1. cyclo[C(CH3)(SiH3)CHCHCHCH](ads) → cyclo[C(CH3)(SiH2)CHCHCHCH](ads) + H(ads) on Si-terminated HfSi(210) (axis convention b < c < a): harmonic transition-state theory on optB88-vdW//rev-vdW-DF2 (remark: the same calculation in rev-vdW-DF2 missed its lab check on barriers) base-10 logarithm of the forward reaction rate constant in s⁻¹ at 200 °C 10.7, base-10 logarithm of the forward reaction rate constant in s⁻¹ at 300 °C 11.0, base-10 logarithm of the forward reaction rate constant in s⁻¹ at 400 °C 11.2, log10 of the reverse rate constant in s⁻¹ at 300 °C, per site at unit coverages 12.5, log10 γ at 300 °C, γ = reaction probability per gas-surface collision 0.0
2. Al2O3 on InGaZnO4 (both amorphous), O vacancy with added H and F (charge +2; 0.6 Å into the amorphous InGaZnO4 from the interface; nearest its centre are F at 1.1 Å, Al at 1.8 Å and H at 2.1 Å) in a stack: PBEsol on HSE06 geometries (remark: atoms' shifts narrowly missed their lab check; one small model of the interface; includes a wider rearrangement of the stack; an unsure alignment) defect-induced initial-state O 1s CLS of a single atom at 3.4 Å from the centre of the defect 0.12 eV, defect-induced initial-state O 1s CLS of a single atom at 3.5 Å from the centre of the defect 0.40 eV, defect-induced initial-state O 1s CLS of a single atom at 3.6 Å from the centre of the defect 0.27 eV, defect-induced initial-state Ga 2p CLS of a single atom at 3.7 Å from the centre of the defect 0.02 eV, defect-induced initial-state Al 2p CLS of a single atom at 3.8 Å from the centre of the defect 0.08 eV, defect-induced initial-state O 1s CLS of a single atom at 3.8 Å from the centre of the defect 0.05 eV
3. amorphous Ga-Zn oxide (Ga:Zn = 1:5), O atom (neighbours Zn at 1.84 Å (which has 4 O), Zn at 1.88 Å (4 O), Zn at 1.89 Å (4 O); 3.46 Å from the defect) at an O vacancy holding one H (charge -1; as H on metal; the missing O was bonded to 4 Zn; nearest metals Zn at 1.6 Å, Zn at 1.8 Å, Zn at 2.1 Å, Zn at 2.3 Å and Zn at 3.1 Å): HSE06 ΔSCF on r2SCAN geometries (remark: not checked against measurements; a learned potential made the glass; it may ionize in a larger cell; metals trap two of the electrons, and in HSE06 such forms are almost never as stable as charge +1; without the cell's charged background, about 0.2 eV higher per unit of positive charge) O 1s XPS binding energy shift vs. the mean over O atoms in the defect-free film -0.79 eV
4. ZnF2(110) with one added ZnF2 unit, reaction Zn* + TMEDA(g) → Zn(TMEDA)* (TMEDA = tetramethylethylenediamine) at the added Zn atom (originally bonded to 5 F), 1.65 nm² cell: HSE06-D3(BJ)//r2SCAN+rVV10 (remark: not checked against measurements) reaction energy of the ligand's uptake -2.56 eV
5. the reaction Ru(cymene)(chd)* → Ru(cymene)* + chd* on Ru(10-15) precovered with 11.8 H per nm², 1.69 nm² cell, chd: 1,3-cyclohexadiene, cymene: p-cymene: rev-vdW-DF2 (remark: the barrier may be far too high, as the path may not begin at the reactant's lowest pose) ruthenium-carbon distance in the activated complex (bond being broken) 2.88 Å, transition-state imaginary-mode wavenumber with immobile slab atoms, sign dropped 44 cm^-1, q_Bader(ads) at the TS -0.46 e, zero-point energy correction to the forward activation energy -0.02 eV
6. HfN (Fm-3m), C trapped at a vacancy of N, C next to 6 Hf: r2SCAN+rVV10 on rescaled r2SCAN geometries (remark: not checked against measurements) ZPE-uncorrected E_bind(C_i–vacancy) with attraction taken as positive 6.42 eV, Eb(C–vacancy) for interstitial C (positive = bound, incl. r²SCAN ZPE) 6.42 eV
7. bare Ni(111), ordered monolayer of the phosphonic acid C10H6F17O3P (R-PO(OH)2 → RPO3H* + ½ H2, R = 1H,1H,2H,2H-perfluorodecyl), 2.75 molecules per nm², 1 per cell: rev-vdW-DF2 (remark: this kind of calculation missed its lab check) monolayer thickness (top atom of the uncoated surface to top atom of the molecules, excluding H) 13.2 Å
8. ordered Mg0.5Zn0.5Se (P-4m2), Y at the Zn position (YZn), ordered alloy: r2SCAN+rVV10 with HSE06 band edges (remark: this method missed its lab check) most positive stable charge 1 e, lowest stable charge state 0.00 e
9. In-Zn-O in the amorphous phase (In:Zn at. ratio 1:5), O atom (bonded to 2 In and 2 Zn; 3.08 Å from the defect) at interstitial H (charge +1; as a hydroxyl; nearest metals Zn at 2.2 Å, Zn at 2.3 Å, Zn at 2.4 Å, Zn at 2.5 Å and Zn at 2.6 Å): HSE06 on r2SCAN geometries (remark: such values missed their lab check; a learned potential made the glass) ¹⁷O QCC (C_Q) 2.44 MHz
10. N DB with two Si back bonds near the Si3N4/Al0.25Ga0.75N interfaces on the polar faces, 4.8 Å into the amorphous Si3N4 from interface 2, the N face, (000-1), of Al0.25Ga0.75N against Si3N4, total charge +1, reaction: N-H + H on an anion → bare N + H2: DFT (r2SCAN) (remark: one path at one site in one model; the path dips below its start; not checked against measurements) initial-state energy relative to an isolated neutral dangling bond, gas-phase H2 and a hole at the valence-band maximum of Al0.25Ga0.75N -4.23 eV
11. HfO2 on InGaZn4O7 (both amorphous), In atom (bonded to 5 O at 2.07 to 2.25 Å; 3.3 Å from the defect's centre; 0.6 Å into the amorphous InGaZn4O7 from the interface) at an O vacancy (charge 0; 2.0 Å into the amorphous InGaZn4O7 from the interface) in a stack: HSE06 ΔSCF (remark: atoms' shifts narrowly missed their lab check; one small model of the interface; includes a wider rearrangement of the stack; atoms move off their sites) ΔBE(In 3d) vs. the interior mean of defect-free amorphous InGaZn4O7 0.30 eV
12. hexagonal La2O3, Co at the La position (CoLa), spin state with total moment 3 μB for defect charge -1 and 2 μB for defect charge -2, metastable form of the defect at charge -2: hybrid DFT (HSE06) (remark: it has rearranged away from the named sites; one vibration describes it poorly; from an extrapolated curve; such values missed their lab check) Huang–Rhys factor for lattice relaxation after the charge-state change -1 → -2, evaluated in charge state -2 69